DFT results

Calculations on the reaction Rh(acac)3* → Rh(acac)2* + acac* on Rh(111) precovered with 23.5 B per nm² (1.57 nm² cell, acac: acetylacetonate) with harmonic transition-state theory on optB88-vdW//rev-vdW-DF2 (remark: the same calculation in rev-vdW-DF2 missed its lab check on clean surfaces' barriers; the surface itself rearranges; the layer has a lower arrangement that the search missed; the search may have missed a lower arrangement of the layer; DFT didn't follow the whole path; may be too fast, as any rise to the separated fragments isn't counted) yield a log10 kf(200 °C) in s⁻¹ of 4.5, a log10 kf(300 °C) in s⁻¹ of 6.0 and a log10 kf(400 °C) in s⁻¹ of 7.0.
Calculations on the reaction Ru(dmbd)(CO)3* → Ru(dmbd)(CO)2* + CO* on Ru(0001) precovered with 3.8 CO per nm² (1.59 nm² cell, dmbd: 2,3-dimethylbutadiene) with harmonic transition-state theory on rev-vdW-DF2 (remark: this method missed its lab check on clean surfaces' barriers; a ligand is bound by another atom than usual; an adsorbed state may be short-lived; may be too fast, as any rise to the separated fragments isn't counted) yield a log10 kf(200 °C) in s⁻¹ of 8.5, a log10 kf(300 °C) in s⁻¹ of 9.3 and a log10 kf(400 °C) in s⁻¹ of 9.8.
Calculations on the reaction of IrF* with H* forming Ir* and HF* on Ir(100) with harmonic transition-state theory on rev-vdW-DF2 (remark: this method missed its lab check on barriers; the saddle is only one stage's, and another may be higher; DFT didn't follow the whole path) yield a log10 of the site-normalized forward rate constant in s⁻¹ at unit coverages, 200 °C of -1.7, a log10 of the site-normalized forward rate constant in s⁻¹ at unit coverages, 300 °C of 0.9, a log10 of the site-normalized forward rate constant in s⁻¹ at unit coverages, 400 °C of 2.7 and a log10(k_rev/s⁻¹) at 300 °C, per site at unit coverages of 12.0.
With harmonic transition-state theory on r2SCAN+rVV10//rev-vdW-DF2, we obtain for the reaction MoH2Cp2* + H* → MoHCp2* + H2* on Mo(111) (remark: the same calculation in rev-vdW-DF2 missed its lab check on barriers; an adsorbate's ring lies on the surface, and has nearly left its metal; the barrier may be far too high, as the path may not begin at the reactant's lowest pose) a log10 of the site-normalized forward rate constant in s⁻¹ at unit coverages, 200 °C of -20.6, a log10 of the site-normalized forward rate constant in s⁻¹ at unit coverages, 300 °C of -14.8 and a log10 of the site-normalized forward rate constant in s⁻¹ at unit coverages, 400 °C of -10.6.